r²SCAN predicts that PdCuIn₄ intermetallic (I422) has a d_NN(Pd–Cu) of 2.69 Å and a d_NN(Pd–In) of 2.84 Å.
r²SCAN predicts that BaLaIn (P4/nmm) has a d_NN(La–In) of 3.37 Å and a d_NN(Ba–In) of 3.71 Å.
r²SCAN gives AlTi4Se8 (F-43m) a d_NN(Al–Se) of 2.41 Å and a d_NN(Ti–Se) of 2.50 Å.
r²SCAN predicts that MnPdSi (P-62m) has a d_NN(Pd–Si) of 2.41 Å and a d_NN(Mn–Si) of 2.63 Å.
r²SCAN predicts that Bi2In4S9 (P-3c1) has a d_NN(In–S) of 2.59 Å and a d_NN(Bi–S) of 2.75 Å.
r2SCAN+rVV10 gives VP5O15 (Pc) a d_NN(P–O) of 1.46 Å and a d_NN(V–O) of 1.83 Å.
r2SCAN+rVV10 gives Ba2LaGeS5 (Cmc21) a d_NN(Ge–S) of 2.24 Å, a d_NN(La–S) of 2.74 Å and a d_NN(Ba–S) of 3.15 Å.
r²SCAN predicts that BaSrPdAg (Amm2) has a d_NN(Pd–Ag) of 2.87 Å, a d_NN(Sr–Ag) of 3.25 Å and a d_NN(Ba–Pd) of 3.37 Å.
r2SCAN+rVV10 predicts that C8H10CoN4O6S2 (P-1) has a d_NN(O–H) of 0.98 Å, a d_NN(N–H) of 1.03 Å, a d_NN(C–H) of 1.08 Å, a d_NN(C–O) of 1.27 Å, a d_NN(C–N) of 1.35 Å and a d_NN(C–S) of 1.69 Å.
r2SCAN+U+rVV10 predicts that the silver copper bromide AgCuBr₃ (C2/c) has a d_NN(Cu–Br) of 2.36 Å and a d_NN(Ag–Br) of 2.60 Å.
r²SCAN predicts that Cr₂Rh₉Pt intermetallic (P1̄) has a d_NN(Cr–Rh) of 2.62 Å, a shortest Rh–Rh bond length of 2.63 Å and a d_NN(Rh–Pt) of 2.67 Å.
r²SCAN predicts that K2NaYF6 (Fm-3m) has a d_NN(Y–F) of 2.15 Å, a d_NN(Na–F) of 2.21 Å and a d_NN(K–F) of 3.09 Å.
r2SCAN+rVV10 gives the copper zinc manganese telluride Cu₂ZnMnTe₄ (I4̄2m) a d_NN(Cu–Te) of 2.55 Å, a d_NN(Zn–Te) of 2.62 Å and a d_NN(Mn–Te) of 2.64 Å.
r²SCAN predicts that Mg3Ag6Al2 (P-1) has a shortest Al–Al bond length of 2.66 Å, a d_NN(Ag–Al) of 2.69 Å and a d_NN(Mg–Ag) of 2.73 Å.
r2SCAN+rVV10 predicts that the silver lead bromide AgPb₅Br₁₂ (C2/m) has a d_NN(Ag–Br) of 2.65 Å and a d_NN(Pb–Br) of 2.93 Å.
r²SCAN gives Mn₂Ni₃Al intermetallic (P3̄m1) a d_NN(Ni–Al) of 2.49 Å and a d_NN(Mn–Ni) of 2.50 Å.